Computed values

Cs2 Se4 Zn1 Zr1 [Fddd] / r2SCAN+rVV10 / ρ: 4.37 g cm⁻³ / formation energy ΔE_cp relative to the most competing phases: 37 meV atom⁻¹ / cohesive energy: 3.90 eV atom⁻¹
Au4 Mn1 [I4/m] / DFT-r2SCAN / ρ: 16.42 g cm⁻³ / formation energy ΔE_cp relative to the most competing phases: -11 meV atom⁻¹ / cohesive energy: 3.58 eV atom⁻¹ / D(E_F): 0.29 per eV per atom; vs experiment: density 16.7 g/cm³ (ordered tetragonal)
chalcopyrite AgAlTe₂ / r2SCAN+rVV10 / ρ: 5.36 g cm⁻³ / formation energy ΔE_cp relative to the most competing phases: -32 meV atom⁻¹ / cohesive energy: 3.38 eV atom⁻¹
Li2 S4 W1 [P4̄2m] / vdW-DF-cx / ρ: 2.87 g cm⁻³ / formation energy ΔE_cp relative to the most competing phases: 166 meV atom⁻¹
Pb3As2 [R-3m] / optB86b-vdW / ρ: 8.82 g cm⁻³ / formation energy ΔE_cp relative to the most competing phases: -15 meV atom⁻¹ / D(E_F): 0.20 per eV per atom
MnPd2Ag [I4/mmm] / DFT-r2SCAN / ρ: 10.05 g cm⁻³ / formation energy ΔE_cp relative to the most competing phases: 45 meV atom⁻¹ / cohesive energy: 3.88 eV atom⁻¹ / D(E_F): 0.32 per eV per atom
S2 Se2 Y3 [C2/m] / DFT-r2SCAN / ρ: 4.44 g cm⁻³ / formation energy ΔE_cp relative to the most competing phases: 10 meV atom⁻¹ / D(E_F): 0.30 per eV per atom
In1 Pt2 Te3 [P3̄m1] / r2SCAN+rVV10 / ρ: 9.91 g cm⁻³ / formation energy ΔE_cp relative to the most competing phases: 1 meV atom⁻¹ / cohesive energy: 4.22 eV atom⁻¹ / D(E_F): 0.26 per eV per atom
Be1 Cd1 Ge2 P4 [I4̄] / DFT-r2SCAN / ρ: 4.08 g cm⁻³ / formation energy ΔE_cp relative to the most competing phases: 42 meV atom⁻¹ / cohesive energy: 3.49 eV atom⁻¹
Al1 In2 P3 [Imm2] / DFT-r2SCAN / ρ: 4.06 g cm⁻³ / formation energy ΔE_cp relative to the most competing phases: 6 meV atom⁻¹ / cohesive energy: 3.59 eV atom⁻¹
Be1 Cd3 S4 [I4̄2m] / DFT-r2SCAN / ρ: 4.46 g cm⁻³ / formation energy ΔE_cp relative to the most competing phases: 31 meV atom⁻¹
ilmenite-type MgGeO₃ [R3̄], NSP calculation / DFT-r2SCAN / ρ: 4.96 g cm⁻³ / cohesive energy: 5.15 eV atom⁻¹; vs experiment: MgGeO3 (ilmenite, R-3): density 4.97 g/cm³
Br2 S1 Sc2 [R3̄m] / rev-vdW-DF2 / ρ: 4.15 g cm⁻³ / formation energy ΔE_cp relative to the most competing phases: -41 meV atom⁻¹ / D(E_F): 0.39 per eV per atom
Al1 Ge3 Y2 [Pnma] / DFT-r2SCAN / ρ: 5.54 g cm⁻³ / formation energy ΔE_cp relative to the most competing phases: 6 meV atom⁻¹ / cohesive energy: 4.63 eV atom⁻¹ / D(E_F): 0.35 per eV per atom
Ge1 Hf1 S1 [P4/nmm] / DFT-r2SCAN / ρ: 9.02 g cm⁻³ / formation energy ΔE_cp relative to the most competing phases: -42 meV atom⁻¹ / cohesive energy: 5.58 eV atom⁻¹ / D(E_F): 0.13 per eV per atom; vs experiment: density 9.09 g/cm³ (tetragonal, X-ray density)
Al3 O7 Pr1 Sr1 [Cmm2] / DFT-r2SCAN / ρ: 4.34 g cm⁻³ / formation energy ΔE_cp relative to the most competing phases: 4 meV atom⁻¹
SmAlO3 [Pnma] / DFT-r2SCAN / ρ: 7.17 g cm⁻³ / formation energy ΔE_cp relative to the most competing phases: -39 meV atom⁻¹; vs experiment: density 7.161 g/cm³ (perovskite, from unit-cell volume)
fcc Pr [Fm3̄m] / r2SCAN+rVV10 / ρ: 6.54 g cm⁻³ / formation energy ΔE_cp relative to the most competing phases: 11 meV atom⁻¹ / D(E_F): 1.40 per eV per atom; vs experiment: density 6.805 g/cm³ (β (fcc), X-ray diffraction)
Ca1 Pb3 Te4 [R3̄m] / r2SCAN+rVV10 / ρ: 7.20 g cm⁻³ / formation energy ΔE_cp relative to the most competing phases: 15 meV atom⁻¹ / cohesive energy: 3.53 eV atom⁻¹
Cd4 Cu1 Se5 [I4̄m2] / DFT-r2SCAN / ρ: 5.59 g cm⁻³ / formation energy ΔE_cp relative to the most competing phases: 44 meV atom⁻¹ / cohesive energy: 2.69 eV atom⁻¹ / D(E_F): 0.27 per eV per atom
As2 Cu1 Ga3 Se2 [P4̄m2] / r2SCAN+rVV10 / ρ: 5.47 g cm⁻³ / formation energy ΔE_cp relative to the most competing phases: 10 meV atom⁻¹ / cohesive energy: 3.59 eV atom⁻¹
Mg1 O3 Sn2 [Pnma] / DFT-r2SCAN / ρ: 5.47 g cm⁻³ / formation energy ΔE_cp relative to the most competing phases: 98 meV atom⁻¹ / cohesive energy: 4.60 eV atom⁻¹
Ge1 Se2 [I4̄2d] / DFT-r2SCAN / ρ: 4.53 g cm⁻³ / formation energy ΔE_cp relative to the most competing phases: 5 meV atom⁻¹ / cohesive energy: 3.29 eV atom⁻¹; vs experiment: Ge1 Se2 (orthorhombic): density 4.345 g/cm³; Ge1 Se2 (phase not stated): cohesive energy 3.14 eV per atom (heats of formation)
Ca2 Ge2 Pb1 [P4/mbm] / DFT-r2SCAN / ρ: 5.63 g cm⁻³ / formation energy ΔE_cp relative to the most competing phases: 21 meV atom⁻¹ / cohesive energy: 3.55 eV atom⁻¹ / D(E_F): 0.45 per eV per atom